Simulation summary

RbNa$_2$Au$_3$Bi$_2$ (space group R$\bar{3}$m), strontium-for-rubidium substitution, 1-in-4 replacement by r²SCAN → substitution energy -0.4 eV
SrZn3Sb3 (space group R-3), Ga substituting for Sb, 1 in 12 by GGA-PBEsol → substitution energy 0.6 eV
SrLaAs$_2$O$_8$ (space group I$\bar{4}$), tin-for-arsenic substitution (site 1 of 2), 1-in-4 replacement by r²SCAN → substitution energy 2.6 eV
CrV$_2$WN$_4$ (space group P$\bar{6}$m2), sulfur-for-nitrogen substitution (next to 3 V and 3 W), 1-in-16 replacement by HSE06 (remark: doubtful: it includes the strain energy of another functional's geometry) → substitution energy 3.2 eV
BaMg$_6$Zn$_4$ (space group P$\bar{6}$m2), indium-for-zinc substitution (8-fold site), 1-in-12 replacement by HSE06 → substitution energy -0.4 eV
orthorhombic MgSiN$_2$, fluorine-for-nitrogen substitution (site 2 of 2), 1-in-16 replacement by GGA-PBEsol → substitution energy 1.0 eV
CaMg$_4$Pd$_2$ (space group P4$_2$/mnm), aluminum-for-magnesium substitution, 1-in-16 replacement by SG4 (remark: doubtful: it includes the strain energy of another functional's geometry) → substitution energy -0.4 eV
TiNb8 (space group I4/mmm), Mo substituting for Nb (next to 6 Nb and 2 Ti), 1 in 24 by r²SCAN → substitution energy -0.3 eV
SrPt$_2$Cd$_4$ (space group P4$_2$/mnm), iridium-for-platinum substitution, 1-in-8 replacement by r²SCAN → substitution energy 1.4 eV
Cu$_2$Al$_3$ (space group P$\bar{3}$m1), nickel-for-aluminum substitution (11-fold site), 1-in-18 replacement by GGA-PBEsol (remark: doubtful) → substitution energy -0.9 eV
Ta2RhAl3 (space group P63/mmc), Nb substituting for Ta, 1 in 12 by r²SCAN → substitution energy -0.1 eV
SrMg$_9$Y$_2$ (space group C2/m), lead-for-magnesium substitution (site 2 of 3), 1-in-27 replacement by GGA-PBEsol → substitution energy -0.8 eV
Ba$_2$Pd$_4$Sn$_3$Bi (space group P$\bar{4}$m2), magnesium-for-tin substitution (4-fold site), 1-in-9 replacement by rev-vdW-DF2 (remark: doubtful: it includes the strain energy of another functional's geometry) → substitution energy 0.0 eV
TiCr$_2$ (space group Fd$\bar{3}$m), yttrium-for-titanium substitution, 1-in-8 replacement by PET-OMat-S (machine-learned potential) → substitution energy 2.0 eV
C (space group Fd$\bar{3}$m), selenium at a substitutional site, 1-in-54 replacement by GGA-PBEsol → substitution energy 13.8 eV
Au$_2$Ag$_3$ (space group I4/mmm), lithium-for-silver substitution (next to 8 Ag and 4 Au), 1-in-15 replacement by MACE-MPA-0 (machine-learned potential) → substitution energy -0.8 eV
PtTe (space group R-3m), Al substituting for Pt, 1 in 14 by r²SCAN (remark: doubtful: it includes the strain energy of another functional's geometry) → substitution energy 0.4 eV
Sr$_8$RhAu$_2$ (space group C2/m), platinum-for-gold substitution, 1-in-6 replacement by r2SCAN+SOC (remark: doubtful: it includes the strain energy of another functional's geometry) → substitution energy -0.2 eV
ordered Ga$_{0.25}$Al$_{0.75}$P (space group Pmm2), zinc-for-aluminum substitution (site 1 of 2), 1-in-12 replacement by PET-OMat-S (machine-learned potential) → substitution energy 1.1 eV
chalcopyrite AgInTe$_2$, iodine-for-tellurium substitution, 1-in-16 replacement by HSE06 (remark: doubtful) → substitution energy 0.9 eV
ordered Mg$_{0.4}$Cd$_{0.6}$Se (space group I$\bar{4}$m2), bismuth-for-selenium substitution (site 1 of 3), 1-in-25 replacement by r2SCAN+rVV10 (remark: doubtful: it includes the strain energy of another functional's geometry) → substitution energy 3.0 eV
tetragonal scheelite BiVO$_4$, cobalt-for-bismuth substitution, 1-in-4 replacement by GGA-PBEsol → substitution energy 3.7 eV
NaAuI$_4$O$_{12}$ (space group P1), molybdenum-for-iodine substitution (site 2 of 4), 1-in-8 replacement by GGA-PBEsol → substitution energy -4.3 eV
SrNiSi3 (space group I4mm), Ge substituting for Si (5-fold site), 1 in 27 by r²SCAN → substitution energy 0.0 eV
Pb$_2$Bi$_2$S$_3$Po$_2$ (space group P$\bar{3}$m1), selenium-for-polonium substitution, 1-in-8 replacement by PET-MAD-S 1.6 (machine-learned potential) (remark: doubtful: it includes the strain energy of another functional's geometry) → substitution energy -0.5 eV
PtPd4Ni4 (space group I4/mmm), Au substituting for Ni, 1 in 12 by TM (remark: doubtful: it includes the strain energy of another functional's geometry) → substitution energy 0.3 eV
Rb$_2$Cu$_2$TiS$_4$ (space group P4$_2$/mcm), zinc-for-copper substitution, 1-in-8 replacement by r²SCAN → substitution energy 0.8 eV
AgCu$_2$I$_4$ (space group P$\bar{4}$2m), cadmium-for-copper substitution, 1-in-8 replacement by r2SCAN+D3(BJ)-ATM → substitution energy -1.4 eV
K$_2$LiCrF$_6$ (space group Fm$\bar{3}$m), titanium-for-chromium substitution, 1-in-4 replacement by r²SCAN → substitution energy -1.7 eV
LiMoS$_2$ (space group P$\bar{1}$), chlorine-for-sulfur substitution (site 3 of 4), 1-in-24 replacement by r2SCAN+rVV10 → substitution energy 1.0 eV
braggite PdPt$_3$S$_4$, iodine-for-sulfur substitution, 1-in-16 replacement by vdW-DF2 (remark: doubtful: it includes the strain energy of another functional's geometry) → substitution energy 1.8 eV
Y$_6$Sb$_2$As$_3$Te (space group P$\bar{1}$), tungsten-for-antimony substitution, 1-in-6 replacement by r²SCAN → substitution energy 7.5 eV